Relaxed structures from a DFT study of As on Si's site near the interface of SiO2 on Si0.75Ge0.25(001) strained to Si

They can include metastable forms and reference structures, such as a clean host or a free molecule. Learned potentials proposed many of the starting structures, and made any amorphous part.

A periodic cell (AsGe20H6O69Si112, charge -1), relaxed in HSE06:
208
Lattice="10.8886 0 0 0 10.8886 0 0.5327 0.1803 30.2467" pbc="T T T"
O 2.848 8.202 0.156
O 8.346 2.714 0.254
Si 4.47 4.104 0.625
Si 1.698 7.096 0.589
Si 3.978 9.319 0.622
Si 1.321 1.301 0.722
Si 7.287 1.55 0.757
Si 9.457 3.788 0.837
Si 7.488 7.392 0.777
Si 9.19 9.112 0.761
Si 2.865 5.419 1.83
Si 2.858 0.045 1.963
Si 8.342 5.534 1.978
Si 0.135 8.2 1.968
Si 5.61 8.216 1.951
Si 5.719 2.759 2.055
Si 8.327 10.857 2.104
Si 0.068 2.625 2.175
Si 4.228 1.42 3.324
Si 1.524 4.096 3.306
Si 4.223 6.794 3.259
Si 1.493 9.57 3.338
Si 7.014 4.165 3.399
Si 9.716 6.826 3.378
Si 6.871 9.574 3.41
Si 9.629 1.308 3.524
Si 2.885 2.786 4.703
Ge 5.545 5.467 4.746
Si 2.886 8.195 4.652
Si 8.311 8.213 4.709
Ge 5.519 0.046 4.789
Si 8.323 2.785 4.786
Ge 0.158 5.434 4.758
Ge 0.141 10.846 4.836
Ge 1.537 6.873 6.13
Ge 6.947 6.875 6.147
Si 4.155 9.533 6.142
Ge 1.519 1.437 6.153
Ge 6.926 1.448 6.176
Si 4.183 4.112 6.156
Si 9.663 4.1 6.183
Si 9.611 9.517 6.188
Si 5.534 2.794 7.548
Si 2.863 5.487 7.541
Si 8.3 5.471 7.53
Si 5.541 8.233 7.53
Si 11 8.197 7.529
Si 2.841 10.912 7.531
Si 8.288 10.927 7.543
Si 11.009 2.772 7.563
Si 4.164 1.428 8.876
Si 9.616 1.424 8.913
Si 1.494 4.132 8.901
Si 6.922 4.128 8.896
Si 4.19 6.877 8.909
Si 9.638 6.852 8.884
Si 1.464 9.564 8.887
Si 6.905 9.585 8.895
Si 8.281 8.224 10.228
Ge 5.506 0.069 10.272
Si 2.857 2.798 10.269
Si 8.267 2.799 10.288
Ge 5.544 5.482 10.297
Ge 10.984 5.477 10.286
Si 2.835 8.251 10.273
Ge 10.968 10.913 10.287
Ge 1.479 1.449 11.667
Ge 6.851 1.478 11.712
Si 4.168 4.131 11.712
Si 9.596 4.146 11.692
Ge 1.488 6.88 11.697
Ge 6.956 6.881 11.688
Si 4.143 9.614 11.687
Si 9.568 9.55 11.662
Si 10.963 2.804 13.021
Si 10.908 8.201 13.036
Si 5.536 8.267 12.997
Si 8.19 10.902 13.008
Si 2.816 0.091 13.095
Si 2.846 5.487 13.097
Si 8.302 5.513 13.12
Si 5.502 2.856 13.17
Si 9.517 1.442 14.266
Si 1.379 9.574 14.33
Si 1.395 4.162 14.409
Si 4.242 6.926 14.381
Si 6.866 9.553 14.424
Si 4.111 1.485 14.523
Si 6.941 4.203 14.526
Si 9.655 6.856 14.52
Si 2.763 8.229 15.641
Si 10.825 10.931 15.567
Si 8.335 2.795 15.804
Si 2.874 3.048 15.84
Si 8.293 8.272 15.828
Ge 5.505 10.941 15.816
Ge 10.891 5.37 15.947
Ge 5.728 5.771 15.906
O 0.875 1.13 16.338
Si 4.029 4.645 17.02
Si 1.697 6.674 17.013
Si 7.151 1.217 17.074
Si 3.978 9.595 17.057
Si 9.383 9.914 17.074
O 2.207 2.808 17.371
Ge 7.046 7.139 17.528
Si 0.705 2.205 17.552
Si 9.732 3.688 17.552
O 2.914 5.716 17.558
O 8.248 10.992 17.584
H 3.083 10.503 17.83
O 4.582 3.831 18.312
O 1.151 7.505 18.318
O 6.417 1.891 18.372
O 10.14 9.38 18.43
H 9.06 2.784 18.563
O 9.448 5.066 18.557
Si 5.401 8.553 18.565
O 0.517 1.302 18.895
Si 5.868 3.242 19.053
O 6.998 4.363 19.082
Si 8.043 5.574 19.184
As 10.579 7.843 19.217
O 5.905 9.856 19.453
O 4.783 7.519 19.685
Si 10.934 1.406 20.422
O 5.455 2.954 20.57
O 0.597 8.513 20.586
O 9.339 1.209 20.687
O 8.106 5.962 20.806
O 0.485 2.853 20.967
Si 5.707 10.321 20.99
O 4.599 0.582 21.239
O 0.781 0.216 21.253
Si 4.773 7.552 21.297
O 7.113 10.877 21.524
Si 4.551 2.155 21.614
O 3.036 2.669 21.599
O 1.755 5.027 21.594
Si 11.115 9.645 21.667
Si 8.663 0.239 21.793
O 3.268 7.248 21.773
O 5.232 9.014 21.823
O 9.489 9.731 21.792
Si 1.643 3.428 21.913
O 5.779 6.455 21.91
Si 7.259 5.886 22.207
Si 2.477 6.098 22.556
O 7.109 4.366 22.771
O 5.234 2.441 23.057
O 0.862 9.267 23.099
O 8.803 0.906 23.254
O 1.159 3.164 23.43
O 3.563 5.225 23.376
O 7.894 6.781 23.419
O 1.464 6.758 23.617
Si 6.283 3.421 23.8
H 1.753 3.385 24.15
Si 0.734 8.08 24.177
O 10.091 7.707 24.428
Si 8.178 1.161 24.704
O 7.276 2.498 24.676
Si 8.652 7.136 24.808
O 5.467 4.348 24.856
Si 4.035 5.079 24.895
O 7.278 10.761 25.147
O 2.866 4.182 25.585
O 4.151 6.533 25.573
O 1.371 8.564 25.566
O 9.421 1.409 25.71
O 8.795 5.772 25.687
O 7.951 8.28 25.74
O 5.478 8.818 25.967
Si 6.947 9.503 26.114
H 2.869 10.543 26.078
O 0.851 2.674 26.4
Si 4.607 7.633 26.663
Si 2.187 9.392 26.681
Si 10.235 2.215 26.837
Si 2.126 3.544 26.87
O 9.426 3.587 27.169
Si 9.044 5.167 27.165
O 3.298 8.355 27.288
O 3.203 2.587 27.592
O 5.382 4.123 27.646
O 7.003 10.127 27.628
O 5.47 6.812 27.772
O 1.161 9.939 27.809
O 1.703 4.742 27.857
O 10.267 6.003 27.855
O 5.459 1.419 27.965
O 7.685 5.357 28.017
O 10.408 1.169 28.068
Si 4.661 2.793 28.25
Si 6.107 5.423 28.318
Si 6.237 0.191 28.701
Si 0.629 5.523 28.775
Si 11.08 10.77 28.801
O 9.972 9.763 29.43
O 1.419 6.731 29.503
O 5.174 10.174 29.525
H 7.742 7.335 29.589
O 7.288 0.903 29.695
O 4.498 3.106 29.83
O 10.914 4.489 29.846
O 5.854 5.336 29.922
H 2.407 2.444 30.012
O 1.011 0.386 30.089

A periodic cell (AsGe20H6O69Si112, charge -1), relaxed in HSE06:
208
Lattice="10.8886 0 0 0 10.8886 0 0.5327 0.1803 30.2467" pbc="T T T"
O 2.86 8.204 0.167
O 8.359 2.724 0.27
Si 4.448 4.117 0.635
Si 1.71 7.104 0.61
Si 3.978 9.325 0.642
Si 1.312 1.279 0.705
Si 7.289 1.57 0.768
Si 7.496 7.383 0.779
Si 9.192 9.102 0.76
Si 9.473 3.782 0.876
Si 2.867 5.425 1.849
Si 5.624 8.215 1.949
Si 2.856 0.045 1.967
Si 8.354 5.534 1.988
Si 0.141 8.205 1.973
Si 5.717 2.77 2.052
Si 8.336 10.857 2.091
Si 0.09 2.606 2.186
Si 4.242 1.416 3.318
Si 1.543 4.085 3.309
Si 4.245 6.791 3.258
Si 1.507 9.566 3.342
Si 7.027 4.16 3.396
Si 9.738 6.821 3.379
Si 6.893 9.568 3.402
Si 9.648 1.286 3.52
Si 2.912 8.191 4.642
Si 2.913 2.782 4.701
Ge 5.57 5.465 4.74
Si 8.338 8.211 4.701
Ge 5.545 0.042 4.776
Si 8.348 2.774 4.768
Ge 0.185 5.428 4.751
Ge 0.163 10.837 4.837
Ge 1.551 1.426 6.139
Si 4.221 4.104 6.146
Ge 1.575 6.862 6.117
Ge 6.981 6.867 6.13
Si 4.189 9.524 6.125
Ge 6.962 1.436 6.161
Si 9.697 4.082 6.162
Si 9.643 9.503 6.182
Si 0.158 2.761 7.545
Si 5.581 2.788 7.53
Si 2.907 5.479 7.526
Si 8.344 5.459 7.496
Si 0.156 8.188 7.512
Si 5.58 8.224 7.508
Si 2.881 10.903 7.508
Si 8.328 10.919 7.528
Si 4.212 1.415 8.844
Si 9.69 6.826 8.847
Si 9.664 1.411 8.897
Si 1.544 4.114 8.873
Si 6.983 4.12 8.866
Si 4.241 6.867 8.889
Si 1.513 9.556 8.865
Si 6.95 9.569 8.868
Si 2.913 2.781 10.236
Ge 11.039 5.459 10.25
Si 2.889 8.246 10.247
Si 8.339 8.2 10.178
Ge 5.557 10.948 10.236
Si 8.325 2.795 10.265
Ge 5.611 5.473 10.261
Ge 11.03 10.908 10.269
Si 9.628 9.516 11.606
Ge 1.549 1.441 11.653
Ge 6.904 1.468 11.668
Si 4.247 4.106 11.657
Si 9.678 4.123 11.668
Ge 1.55 6.857 11.652
Ge 7.025 6.871 11.652
Si 4.198 9.614 11.657
Si 5.61 8.276 12.944
Si 8.262 10.886 12.922
Si 11.051 2.796 13.019
Si 2.937 5.47 13.021
Si 10.977 8.18 12.986
Si 2.886 0.085 13.087
Si 5.55 2.825 13.138
Si 8.37 5.487 13.071
Si 9.597 1.379 14.196
Si 4.32 6.913 14.291
Si 1.446 9.542 14.289
Si 1.543 4.154 14.379
Si 6.926 9.593 14.354
Si 4.165 1.482 14.542
Si 7.027 4.146 14.454
Si 9.713 6.848 14.462
Si 10.914 10.901 15.539
Si 2.86 8.207 15.574
Si 8.456 2.753 15.704
Si 8.367 8.324 15.713
Ge 11.06 5.427 15.849
Ge 5.793 5.728 15.77
Ge 5.597 10.954 15.817
Si 2.949 3.041 15.921
O 0.978 1.095 16.301
Si 4.186 4.643 17.028
Si 1.854 6.687 17.02
Si 4.001 9.619 17.013
Si 9.468 9.893 17.045
Si 7.277 1.234 17.062
Si 9.85 3.87 17.217
Ge 6.961 7.278 17.308
Si 0.644 2.242 17.43
O 2.183 2.828 17.403
O 3.062 5.716 17.559
O 8.341 10.974 17.569
H 3.061 10.55 17.697
O 4.937 4.013 18.32
O 1.35 7.569 18.309
O 6.613 1.954 18.367
O 10.182 9.287 18.388
O 8.007 6.568 18.597
Si 5.36 8.582 18.576
O 11.192 1.375 18.78
Si 6.086 3.262 19.151
As 10.705 7.769 19.16
O 7.302 4.218 19.53
O 5.854 9.884 19.462
Si 8.311 5.458 19.727
O 4.855 7.495 19.7
H 9.704 5.043 19.801
Si 10.837 1.448 20.339
O 5.422 2.844 20.54
O 0.556 8.504 20.591
O 9.248 1.289 20.679
O 0.452 2.869 20.892
Si 5.641 10.329 21.006
O 0.699 0.232 21.123
O 8.063 6.091 21.232
O 4.487 0.543 21.26
Si 4.725 7.547 21.313
O 2.989 2.706 21.549
O 7.03 10.935 21.531
Si 4.479 2.127 21.598
O 1.683 5.047 21.562
Si 11.034 9.682 21.608
O 3.185 7.268 21.699
O 9.411 9.793 21.731
Si 8.586 0.3 21.78
O 5.195 9.008 21.829
Si 1.586 3.444 21.865
O 5.625 6.442 22.052
Si 7.091 5.936 22.493
Si 2.388 6.139 22.513
O 6.982 4.383 22.957
O 5.139 2.406 23.053
O 0.749 9.343 23.07
O 8.729 0.947 23.254
O 1.091 3.15 23.373
O 3.451 5.278 23.376
O 1.356 6.823 23.54
O 7.59 6.841 23.748
Si 6.138 3.364 23.882
H 1.635 3.432 24.111
Si 0.62 8.132 24.125
O 9.97 7.747 24.36
Si 8.114 1.151 24.721
O 7.128 2.429 24.746
O 5.267 4.251 24.921
Si 3.903 5.095 24.896
Si 8.602 7.174 24.957
O 7.287 10.703 25.154
O 1.266 8.576 25.528
O 2.691 4.244 25.563
O 4.106 6.538 25.574
O 9.351 1.448 25.722
O 8.869 5.79 25.766
O 8.008 8.298 25.977
O 5.489 8.8 25.982
H 2.788 10.549 25.988
Si 6.943 9.503 26.185
O 0.781 2.67 26.433
Si 2.119 9.406 26.62
Si 4.566 7.644 26.656
Si 10.167 2.218 26.872
Si 2.05 3.562 26.873
Si 9.027 5.176 27.247
O 3.246 8.388 27.23
O 9.381 3.591 27.251
O 3.173 2.628 27.555
O 5.351 4.152 27.664
O 6.961 10.18 27.665
O 5.398 6.832 27.796
O 1.125 9.962 27.773
O 1.66 4.752 27.878
O 5.408 1.453 27.988
O 7.637 5.395 28.034
O 10.222 6.009 27.979
O 10.34 1.152 28.085
Si 4.612 2.831 28.252
Si 6.061 5.454 28.337
Si 6.196 0.24 28.729
Si 0.624 5.529 28.833
Si 11.048 10.759 28.792
O 9.963 9.73 29.423
O 1.433 6.74 29.526
H 7.754 7.326 29.591
O 5.148 10.211 29.553
O 7.262 0.951 29.704
O 4.438 3.145 29.833
O 10.966 4.478 29.915
O 5.826 5.361 29.942
H 2.39 2.405 29.977
O 0.984 0.367 30.084

A periodic cell (AsGe40H12O138Si225, charge +1), relaxed in HSE06:
416
Lattice="10.8886 10.8886 0 -10.8886 10.8886 0 0.5327 0.1803 30.2467" pbc="T T T"
O -8.061 8.195 0.178
O 2.825 8.194 0.172
O -2.556 2.709 0.276
O -2.553 13.599 0.276
Si 1.668 7.099 0.606
Si -6.942 9.316 0.647
Si 3.948 9.314 0.639
Si -6.469 15.015 0.635
Si 4.42 15.01 0.642
Si 1.672 17.987 0.611
Si -9.6 12.161 0.715
Si 1.294 12.158 0.714
Si -3.422 7.375 0.784
Si -1.73 9.107 0.759
Si 7.258 12.449 0.772
Si -3.628 12.453 0.775
Si -3.421 18.263 0.783
Si -1.729 19.994 0.759
Si -1.443 3.779 0.857
Si -1.435 14.666 0.854
Si 2.833 5.423 1.856
Si 2.835 16.31 1.86
Si -2.562 5.521 1.992
Si -5.295 8.203 1.957
Si 0.104 8.203 1.977
Si 5.593 8.202 1.953
Si -8.061 10.921 1.982
Si 2.834 10.92 1.977
Si -2.558 16.409 1.987
Si 0.105 19.091 1.978
Si 8.305 10.849 2.104
Si -2.583 10.851 2.106
Si -5.202 13.656 2.054
Si 5.687 13.652 2.057
Si 0.065 2.61 2.183
Si 0.068 13.495 2.181
Si 1.519 4.073 3.317
Si -6.675 6.782 3.268
Si 4.213 6.783 3.264
Si 1.483 9.551 3.345
Si -6.672 12.297 3.322
Si 4.217 12.293 3.323
Si 1.52 14.958 3.317
Si -3.888 4.145 3.402
Si -1.181 6.809 3.382
Si -9.41 9.55 3.351
Si -4.022 9.552 3.412
Si 6.865 9.551 3.409
Si -3.886 15.036 3.4
Si -1.18 17.697 3.382
Si -1.262 12.174 3.521
Si 9.624 12.174 3.52
Si -8.01 8.174 4.663
Si -2.581 8.19 4.716
Si 2.88 8.176 4.66
Si 2.885 13.648 4.715
Si -8.004 13.651 4.716
Ge -5.344 16.343 4.742
Ge 5.543 16.339 4.745
Si -2.583 19.078 4.714
Si -2.572 2.757 4.782
Ge 0.154 5.414 4.757
Ge 0.14 10.825 4.834
Ge -5.371 10.919 4.782
Ge 5.517 10.916 4.782
Si -2.569 13.648 4.781
Ge 0.155 16.3 4.754
Ge 0.133 21.713 4.839
Ge -3.937 6.839 6.146
Ge 1.543 6.838 6.13
Si -6.722 9.508 6.133
Si 4.165 9.509 6.134
Si -6.687 14.976 6.15
Ge -3.939 17.732 6.147
Ge 1.542 17.72 6.131
Si -1.216 4.064 6.171
Si -1.261 9.484 6.182
Ge -9.364 12.286 6.151
Ge -3.952 12.302 6.173
Ge 1.526 12.286 6.153
Ge 6.934 12.3 6.175
Si -1.215 14.955 6.172
Si 4.2 14.97 6.152
Si -1.27 20.372 6.187
Si -2.574 5.428 7.519
Si 2.881 5.454 7.536
Si -5.338 8.202 7.521
Si 0.122 8.16 7.531
Si 5.547 8.204 7.526
Si -8.032 10.876 7.527
Si -2.574 10.893 7.533
Si 2.855 10.875 7.532
Si 8.3 10.888 7.543
Si -5.332 13.658 7.543
Si 5.552 13.651 7.548
Si -2.573 16.321 7.517
Si 2.88 16.335 7.539
Si 0.12 19.047 7.526
Si 0.13 2.734 7.554
Si 0.132 13.623 7.555
Si 1.523 4.08 8.877
Si -1.231 6.793 8.874
Si 4.205 6.845 8.903
Si -3.943 9.535 8.867
Si 1.486 9.519 8.883
Si 6.922 9.541 8.889
Si -6.695 12.28 8.856
Si -1.247 12.275 8.911
Si 4.189 12.276 8.868
Si 9.637 12.269 8.906
Si -3.929 14.979 8.893
Si 1.524 14.962 8.888
Si 6.958 14.969 8.893
Si -1.235 17.691 8.874
Si 4.209 17.726 8.899
Si 1.486 20.405 8.874
Si -2.584 8.164 10.212
Ge -5.318 10.928 10.226
Si -2.592 19.057 10.217
Ge 0.125 5.409 10.264
Si 2.846 8.204 10.277
Ge 0.11 10.873 10.284
Ge 5.53 10.917 10.268
Si -7.998 13.644 10.251
Si -2.582 13.65 10.295
Si 2.885 13.631 10.269
Si 8.298 13.633 10.295
Ge -5.31 16.34 10.277
Ge 0.125 16.305 10.261
Ge 5.58 16.333 10.277
Si 2.856 19.095 10.266
Ge 0.114 21.758 10.275
Si -1.283 9.479 11.63
Si 9.596 9.493 11.629
Si -6.674 9.578 11.617
Ge -9.355 12.281 11.646
Si -1.226 4.063 11.689
Ge -3.9 6.822 11.685
Ge 1.513 6.795 11.678
Ge 6.967 6.849 11.69
Si 4.158 9.578 11.673
Ge -3.987 12.314 11.7
Ge 1.533 12.271 11.678
Ge 6.89 12.305 11.713
Si -6.666 14.969 11.676
Si -1.23 14.982 11.7
Si 4.226 14.96 11.681
Ge 1.512 17.694 11.674
Si 0.142 2.712 13.041
Si 0.046 8.117 13.006
Si -5.318 8.25 12.969
Si 5.532 8.239 12.996
Si -2.65 10.825 12.974
Si 8.222 10.815 12.996
Si -7.939 10.955 13.031
Si 0.135 13.621 13.043
Si 0.056 19.034 13
Si -2.543 5.427 13.087
Si 2.909 5.424 13.065
Si 2.849 10.907 13.129
Si -5.344 13.694 13.146
Si -2.557 16.349 13.092
Si 2.916 16.325 13.059
Si 5.528 13.678 13.167
Si -1.273 12.177 14.247
Si 1.526 20.389 14.172
Si 1.422 9.438 14.315
Si 9.599 12.172 14.256
Si 4.301 17.758 14.345
Si 1.548 4.047 14.397
Si 4.253 6.88 14.367
Si -4 9.527 14.408
Si 6.843 9.537 14.426
Si 1.567 14.947 14.407
Si -1.248 6.808 14.485
Si -6.699 12.338 14.54
Si -3.91 15.038 14.489
Si 6.992 15.013 14.491
Si -1.287 17.772 14.493
Si 4.161 12.314 14.552
Si 0.214 21.745 15.462
Si 0.017 10.761 15.591
Si 2.873 19.159 15.613
Si 2.801 8.158 15.699
Si -2.533 13.528 15.675
Si 8.382 13.536 15.71
Ge 0.2 5.418 15.792
Ge -5.088 5.749 15.84
Ge 5.742 5.716 15.839
Si -2.626 8.222 15.798
Si 8.165 8.215 15.845
Ge 0.075 16.272 15.773
Si 2.997 2.967 15.945
Ge -5.305 10.925 15.864
Ge 5.546 10.922 15.904
Si 3.01 13.855 15.961
O 1.128 1.109 16.162
O 1.076 11.782 16.318
Si 1.88 17.401 16.742
O -0.258 20.865 16.754
Si -0.827 3.656 16.986
Si -0.844 14.463 16.987
Si 4.178 4.586 17.08
Si 1.803 6.576 17.109
Si -6.906 9.649 17.104
Si 3.954 9.594 17.106
Si -1.478 9.761 17.081
Si -3.605 12.045 17.134
Si 7.243 12.082 17.142
Si 4.22 15.496 17.062
Si 9.171 9.623 17.346
Si 0.814 2.077 17.442
O 2.324 2.682 17.48
Ge 6.891 7.104 17.531
Ge -3.948 7.194 17.514
Si 0.808 12.89 17.465
O 2.301 13.536 17.46
O 2.989 16.543 17.54
O 3.016 5.612 17.633
O -2.526 10.911 17.626
H -7.888 10.561 17.748
O 8.297 10.947 17.692
H 3.021 10.512 17.813
H -1.289 4.042 18.329
O -5.903 14.856 18.349
H -1.293 14.881 18.322
O 1.086 7.222 18.416
O -0.906 8.968 18.395
O -4.133 12.881 18.423
O 6.717 12.965 18.402
O 4.968 14.955 18.391
Si 5.315 8.531 18.638
Si -5.558 8.568 18.629
O 0.332 1.231 18.731
O 0.303 12.123 18.789
O -1.417 19.723 18.759
Si -4.623 14.258 19.115
Si 6.274 14.341 19.12
As -0.206 18.46 19.059
O -3.373 4.5 19.159
O -1.306 6.435 19.194
Si -0.262 7.687 19.16
O -3.387 15.307 19.183
O -1.289 17.09 19.273
Si -2.878 6.04 19.404
Si -2.913 16.847 19.424
O 5.908 9.832 19.461
O -4.975 9.853 19.475
O -6.173 7.541 19.754
O 4.731 7.516 19.789
Si 0.033 1.202 20.319
Si 0.023 12.141 20.38
O 0.154 8.167 20.641
O -5.097 13.945 20.605
O 5.808 14.015 20.609
O 9.335 12.024 20.694
O -1.564 12.076 20.739
O 0.176 18.926 20.7
O 0.661 2.552 20.911
O -10.2 10.706 20.874
O 0.654 13.512 20.914
O -3.123 6.33 20.99
Si -5.254 10.392 20.985
Si 5.627 10.396 20.96
O 0.7 10.795 20.986
O 4.655 11.679 21.012
O -3.197 17.201 20.986
O -6.269 11.639 21.064
O -7.663 13.82 21.279
O 3.237 13.842 21.267
Si -6.329 7.651 21.373
Si 4.536 7.667 21.397
Si -6.207 13.198 21.497
Si 4.701 13.228 21.476
O 1.567 4.937 21.649
Si 0.047 9.451 21.617
O -3.85 10.884 21.575
O 7.041 10.859 21.558
Si 0.038 20.292 21.59
O 3.016 7.246 21.732
O 1.591 15.859 21.651
O 3.037 18.144 21.725
Si 1.749 3.318 21.818
O -5.936 9.166 21.798
O 4.897 9.203 21.784
Si 8.596 11.112 21.826
Si 1.768 14.24 21.819
O -1.531 9.722 21.87
O 9.357 9.685 21.852
Si -2.298 11.144 21.857
O -5.367 6.637 22.162
O 5.504 6.698 22.241
Si -3.87 6.1 22.418
Si -3.897 17 22.439
Si 2.304 6.054 22.561
Si 2.326 16.966 22.575
O -3.898 4.542 22.87
O -3.94 15.44 22.88
O 0.789 9.156 23.008
O -5.689 13.397 23.015
O 5.213 13.407 22.998
O 0.792 20.058 22.987
O 1.473 2.806 23.318
O 8.735 11.83 23.257
O -2.164 11.852 23.291
O 1.496 13.721 23.317
O 3.45 5.239 23.357
O 3.468 16.145 23.367
O -3.214 6.959 23.62
O -3.174 17.841 23.614
O 1.311 6.682 23.659
O 1.337 17.6 23.671
Si -4.706 14.38 23.847
Si 6.208 14.377 23.832
H 1.904 3.228 24.065
H 1.942 14.124 24.066
Si 0.645 8.056 24.18
Si 0.663 18.975 24.18
O -0.896 7.756 24.456
O -0.871 18.666 24.481
Si -2.803 12.102 24.744
Si 8.103 12.086 24.714
O 7.216 13.436 24.662
O -3.691 13.452 24.686
Si 3.902 5.119 24.892
Si -2.318 7.226 24.942
O -5.579 15.232 24.907
O 5.337 15.231 24.894
Si 3.925 16.002 24.899
Si -2.295 18.117 24.945
O 7.204 10.797 25.149
O -3.702 10.81 25.17
O 1.327 8.6 25.518
O 1.362 19.546 25.497
O 2.722 4.226 25.559
O 4.052 6.578 25.552
O 2.747 15.099 25.558
O 4.068 17.454 25.571
O 9.338 12.334 25.724
O -2.153 5.828 25.755
O -1.569 12.345 25.754
O -2.126 16.719 25.756
O -2.936 8.376 25.907
O 7.956 8.368 25.91
O -5.449 8.831 25.969
O 5.444 8.831 25.957
H 2.796 10.591 26.048
H -8.048 10.615 26.107
Si -4.008 9.563 26.168
Si 6.886 9.56 26.157
O 0.762 2.69 26.407
O 0.761 13.585 26.404
Si 4.54 7.665 26.648
Si 2.125 9.433 26.649
Si -6.345 7.661 26.664
Si -8.743 9.451 26.666
Si -0.734 2.236 26.864
Si 2.032 3.573 26.863
Si -0.732 13.134 26.88
Si 2.035 14.463 26.861
O -1.534 3.611 27.205
Si -1.913 5.192 27.224
O -1.524 14.511 27.226
Si -1.905 16.091 27.232
O -7.65 8.397 27.277
O 3.24 8.408 27.266
O -7.758 13.522 27.576
O 3.122 13.522 27.588
O -3.97 10.192 27.666
O 6.919 10.2 27.651
O -5.577 15.045 27.663
O 5.301 15.048 27.666
O 1.628 4.776 27.848
O -5.492 6.838 27.778
O 5.387 6.835 27.762
O 1.088 9.965 27.775
O 1.626 15.677 27.831
O 1.09 20.851 27.782
O -0.699 6.025 27.929
O -0.699 16.927 27.946
O -5.517 12.347 28.001
O 5.368 12.349 27.999
O -3.281 16.277 28.049
O -3.28 5.373 28.057
O -0.542 12.079 28.1
O 10.334 12.069 28.087
Si -6.313 13.725 28.261
Si 4.571 13.725 28.266
Si -4.861 16.347 28.33
Si 6.029 16.343 28.339
Si -4.73 11.133 28.739
Si 6.158 11.133 28.731
Si 0.58 5.539 28.803
Si 0.136 10.774 28.799
Si 11.019 10.774 28.797
Si 0.586 16.43 28.804
O -0.961 9.754 29.428
O 9.925 9.752 29.428
O 1.387 6.738 29.525
O 1.397 17.623 29.529
H -3.168 7.312 29.599
O -5.774 10.209 29.564
O 5.118 10.203 29.554
H -3.167 18.202 29.597
O -3.66 11.834 29.716
O 7.227 11.833 29.712
O -6.479 14.039 29.842
O 4.409 14.036 29.848
O 0.017 4.483 29.875
O 0.03 15.364 29.872
O -5.109 16.266 29.937
O 5.783 16.259 29.945
H 2.381 2.397 29.995
H 2.377 13.284 29.991
O 0.968 11.244 30.098
O -9.933 11.256 30.096
